{"formula": "rhombohedral SrLa2HfO6", "sg": "R3", "case": "holes", "xc": "r²SCAN + spin-orbit coupling", "maximum power factor per unit relaxation time (PF/τ) at 300 K [×10¹⁰ W/(m K² s)]": 21, "maximum power factor per unit relaxation time (PF/τ) at 600 K [×10¹⁰ W/(m K² s)]": 26, "maximum power factor per unit relaxation time (PF/τ) at 900 K [×10¹⁰ W/(m K² s)]": 26}
{"formula": "rhombohedral Sn3(PO4)F3", "sg": "R3", "case": "conduction-band electrons", "xc": "HSE06 + spin-orbit coupling", "maximum power factor per unit relaxation time (PF/τ) at 300 K [×10¹⁰ W/(m K² s)]": 27, "maximum power factor per unit relaxation time (PF/τ) at 600 K [×10¹⁰ W/(m K² s)]": 49, "maximum power factor per unit relaxation time (PF/τ) at 900 K [×10¹⁰ W/(m K² s)]": 56}
{"formula": "orthorhombic NbO2F", "sg": "Ima2", "case": "conduction-band electrons", "xc": "r²SCAN + spin-orbit coupling", "maximum power factor per unit relaxation time (PF/τ) at 300 K [×10¹⁰ W/(m K² s)]": 16, "maximum power factor per unit relaxation time (PF/τ) at 600 K [×10¹⁰ W/(m K² s)]": 30, "maximum power factor per unit relaxation time (PF/τ) at 900 K [×10¹⁰ W/(m K² s)]": 46}
{"formula": "tetragonal MgCd4S5", "sg": "I-4", "case": "holes", "xc": "HSE06 + spin-orbit coupling", "maximum power factor per unit relaxation time (PF/τ) at 300 K [×10¹⁰ W/(m K² s)]": 17, "maximum power factor per unit relaxation time (PF/τ) at 600 K [×10¹⁰ W/(m K² s)]": 46, "maximum power factor per unit relaxation time (PF/τ) at 900 K [×10¹⁰ W/(m K² s)]": 71}
{"formula": "double perovskite Ca2ScNbO6", "case": "holes", "xc": "HSE06 + spin-orbit coupling", "maximum power factor per unit relaxation time (PF/τ) at 300 K [×10¹⁰ W/(m K² s)]": 18, "maximum power factor per unit relaxation time (PF/τ) at 600 K [×10¹⁰ W/(m K² s)]": 26, "maximum power factor per unit relaxation time (PF/τ) at 900 K [×10¹⁰ W/(m K² s)]": 31}
{"formula": "Ba2YScS5", "sg": "Cmc21", "case": "electrons", "xc": "r²SCAN + spin-orbit coupling", "maximum power factor per unit relaxation time (PF/τ) at 300 K [×10¹⁰ W/(m K² s)]": 3.6, "maximum power factor per unit relaxation time (PF/τ) at 600 K [×10¹⁰ W/(m K² s)]": 10, "maximum power factor per unit relaxation time (PF/τ) at 900 K [×10¹⁰ W/(m K² s)]": 16}
{"formula": "Dion–Jacobson layered perovskite CsLaNb2O7", "case": "conduction-band electrons", "xc": "HSE06 + spin-orbit coupling", "maximum power factor per unit relaxation time (PF/τ) at 300 K [×10¹⁰ W/(m K² s)]": 7.5, "maximum power factor per unit relaxation time (PF/τ) at 600 K [×10¹⁰ W/(m K² s)]": 18, "maximum power factor per unit relaxation time (PF/τ) at 900 K [×10¹⁰ W/(m K² s)]": 28}
{"formula": "tetradymite-type Bi2Te2Se", "case": "conduction-band electrons", "xc": "r²SCAN + spin-orbit coupling", "remark": "The undoped crystal's own electrons and holes change the coefficient by 10 μV/K or more up to 10¹⁸ per cm³ at 300 K, up to 10¹⁹ at 600 K and up to 10²⁰ at 900 K, and the second set's often at heavier doping and lower temperature too. Those values hang on the gap, and on giving electrons and holes the same relaxation time. r2SCAN usually makes a gap too narrow. HSE06 gives these bands a gap of 0.27 eV", "maximum PF/τ at 300 K with a Seebeck coefficient of at least 100 μV/K in magnitude [×10¹⁰ W/(m K² s)]": 4.1, "maximum PF/τ at 600 K with a Seebeck coefficient of at least 100 μV/K in magnitude [×10¹⁰ W/(m K² s)]": 10, "maximum PF/τ at 900 K with a Seebeck coefficient of at least 100 μV/K in magnitude [×10¹⁰ W/(m K² s)]": 18}
{"formula": "chalcopyrite CaGeN2", "case": "holes", "xc": "HSE06 + spin-orbit coupling", "maximum power factor per unit relaxation time (PF/τ) at 300 K [×10¹⁰ W/(m K² s)]": 4.6, "maximum power factor per unit relaxation time (PF/τ) at 600 K [×10¹⁰ W/(m K² s)]": 16, "maximum power factor per unit relaxation time (PF/τ) at 900 K [×10¹⁰ W/(m K² s)]": 33}
{"formula": "orthorhombic Y2SeS2", "sg": "Immm", "case": "conduction-band electrons", "xc": "r²SCAN + spin-orbit coupling", "maximum PF/τ at 300 K with a Seebeck coefficient of at least 100 μV/K in magnitude [×10¹⁰ W/(m K² s)]": 4.2, "maximum PF/τ at 600 K with a Seebeck coefficient of at least 100 μV/K in magnitude [×10¹⁰ W/(m K² s)]": 17}
{"formula": "orthorhombic Sr2WO5", "sg": "Pnma", "case": "conduction-band electrons", "xc": "HSE06 + spin-orbit coupling", "maximum power factor per unit relaxation time (PF/τ) at 300 K [×10¹⁰ W/(m K² s)]": 19, "maximum power factor per unit relaxation time (PF/τ) at 600 K [×10¹⁰ W/(m K² s)]": 28, "maximum power factor per unit relaxation time (PF/τ) at 900 K [×10¹⁰ W/(m K² s)]": 32}
{"formula": "trigonal Cd2SeS", "sg": "P3m1", "case": "holes", "xc": "r²SCAN + spin-orbit coupling", "maximum PF/τ at 300 K with a Seebeck coefficient of at least 100 μV/K in magnitude [×10¹⁰ W/(m K² s)]": 5.3, "maximum PF/τ at 600 K with a Seebeck coefficient of at least 100 μV/K in magnitude [×10¹⁰ W/(m K² s)]": 18}
{"formula": "monoclinic Mg2HfTiN4", "sg": "P2/m", "case": "holes", "xc": "r²SCAN + spin-orbit coupling", "remark": "The undoped crystal's own electrons and holes change the coefficient by 10 μV/K or more up to 10¹⁸ per cm³ at 900 K, and the second set's often at heavier doping and lower temperature too. Those values hang on the gap, and on giving electrons and holes the same relaxation time. r2SCAN usually makes a gap too narrow. HSE06 gives these bands a gap of 1.54 eV", "maximum power factor per unit relaxation time (PF/τ) at 300 K [×10¹⁰ W/(m K² s)]": 15, "maximum power factor per unit relaxation time (PF/τ) at 600 K [×10¹⁰ W/(m K² s)]": 44, "maximum power factor per unit relaxation time (PF/τ) at 900 K [×10¹⁰ W/(m K² s)]": 74}
{"formula": "Ba2(C3O3N3)(OCN)", "sg": "P-1", "case": "holes", "xc": "HSE06 + spin-orbit coupling", "remark": "The holes are so heavy that they may hop rather than move in bands, which the calculation assumes", "maximum power factor per unit relaxation time (PF/τ) at 300 K [×10¹⁰ W/(m K² s)]": 3.0, "maximum power factor per unit relaxation time (PF/τ) at 600 K [×10¹⁰ W/(m K² s)]": 3.1, "maximum power factor per unit relaxation time (PF/τ) at 900 K [×10¹⁰ W/(m K² s)]": 4.0}
{"formula": "ZrSeS", "sg": "P3m1", "case": "electrons", "xc": "r²SCAN + spin-orbit coupling", "remark": "The undoped crystal's own electrons and holes change the coefficient by 10 μV/K or more up to 10¹⁹ per cm³ at 900 K, and the second set's often at heavier doping and lower temperature too. Those values hang on the gap, and on giving electrons and holes the same relaxation time. r2SCAN usually makes a gap too narrow. HSE06 gives these bands a gap of 1.19 eV", "maximum power factor per unit relaxation time (PF/τ) at 300 K [×10¹⁰ W/(m K² s)]": 23, "maximum power factor per unit relaxation time (PF/τ) at 600 K [×10¹⁰ W/(m K² s)]": 67, "maximum power factor per unit relaxation time (PF/τ) at 900 K [×10¹⁰ W/(m K² s)]": 110}
{"formula": "rhombohedral In3AlO6", "sg": "R-3", "case": "conduction-band electrons", "xc": "r²SCAN + spin-orbit coupling", "maximum power factor per unit relaxation time (PF/τ) at 300 K [×10¹⁰ W/(m K² s)]": 2.0, "maximum power factor per unit relaxation time (PF/τ) at 600 K [×10¹⁰ W/(m K² s)]": 5.6, "maximum power factor per unit relaxation time (PF/τ) at 900 K [×10¹⁰ W/(m K² s)]": 10}
{"formula": "tetragonal SrAgTeF", "sg": "P4/nmm", "case": "conduction-band electrons", "xc": "r²SCAN + spin-orbit coupling", "maximum power factor per unit relaxation time (PF/τ) at 300 K [×10¹⁰ W/(m K² s)]": 2.0, "maximum power factor per unit relaxation time (PF/τ) at 600 K [×10¹⁰ W/(m K² s)]": 5.5, "maximum power factor per unit relaxation time (PF/τ) at 900 K [×10¹⁰ W/(m K² s)]": 9.6}
{"formula": "tetragonal KTlCl4", "sg": "I41/a", "case": "conduction-band electrons", "xc": "HSE06 + spin-orbit coupling", "maximum PF/τ at 300 K with a Seebeck coefficient of at least 100 μV/K in magnitude [×10¹⁰ W/(m K² s)]": 3.2}
{"formula": "K3SbS4", "sg": "Cmc21", "case": "holes", "xc": "r²SCAN + spin-orbit coupling", "maximum power factor per unit relaxation time (PF/τ) at 300 K [×10¹⁰ W/(m K² s)]": 12, "maximum power factor per unit relaxation time (PF/τ) at 600 K [×10¹⁰ W/(m K² s)]": 19, "maximum power factor per unit relaxation time (PF/τ) at 900 K [×10¹⁰ W/(m K² s)]": 21}
{"formula": "β-YF3-type SmF3", "case": "conduction-band electrons", "xc": "DFT-HSE06", "maximum power factor per unit relaxation time (PF/τ) at 300 K [×10¹⁰ W/(m K² s)]": 19, "maximum power factor per unit relaxation time (PF/τ) at 600 K [×10¹⁰ W/(m K² s)]": 33, "maximum power factor per unit relaxation time (PF/τ) at 900 K [×10¹⁰ W/(m K² s)]": 39}
{"formula": "3R-CuInO2", "case": "conduction-band electrons", "xc": "r²SCAN + spin-orbit coupling", "remark": "The undoped crystal's own electrons and holes change the coefficient by 10 μV/K or more up to 10¹⁸ per cm³ at 600 K and up to 10¹⁹ at 900 K, and the second set's often at heavier doping and lower temperature too. Those values hang on the gap, and on giving electrons and holes the same relaxation time. r2SCAN usually makes a gap too narrow. HSE06 gives these bands a gap of 1.68 eV", "maximum power factor per unit relaxation time (PF/τ) at 300 K [×10¹⁰ W/(m K² s)]": 3.0, "maximum power factor per unit relaxation time (PF/τ) at 600 K [×10¹⁰ W/(m K² s)]": 8.4, "maximum power factor per unit relaxation time (PF/τ) at 900 K [×10¹⁰ W/(m K² s)]": 15}
{"formula": "α-HgS", "case": "conduction-band electrons", "xc": "HSE06 + spin-orbit coupling", "maximum PF/τ at 300 K with a Seebeck coefficient of at least 100 μV/K in magnitude [×10¹⁰ W/(m K² s)]": 3.3, "maximum PF/τ at 600 K with a Seebeck coefficient of at least 100 μV/K in magnitude [×10¹⁰ W/(m K² s)]": 9.5, "maximum PF/τ at 900 K with a Seebeck coefficient of at least 100 μV/K in magnitude [×10¹⁰ W/(m K² s)]": 39}
{"formula": "orthorhombic Rb2LiPO4", "sg": "Cmc21", "case": "holes", "xc": "HSE06 + spin-orbit coupling", "remark": "The holes are so heavy that they may hop rather than move in bands, which the calculation assumes", "maximum power factor per unit relaxation time (PF/τ) at 300 K [×10¹⁰ W/(m K² s)]": 13, "maximum power factor per unit relaxation time (PF/τ) at 600 K [×10¹⁰ W/(m K² s)]": 15, "maximum power factor per unit relaxation time (PF/τ) at 900 K [×10¹⁰ W/(m K² s)]": 14}
{"formula": "orthorhombic Y2TeS2", "sg": "Immm", "case": "holes", "xc": "HSE06 + spin-orbit coupling", "maximum power factor per unit relaxation time (PF/τ) at 300 K [×10¹⁰ W/(m K² s)]": 17, "maximum power factor per unit relaxation time (PF/τ) at 600 K [×10¹⁰ W/(m K² s)]": 34, "maximum power factor per unit relaxation time (PF/τ) at 900 K [×10¹⁰ W/(m K² s)]": 40}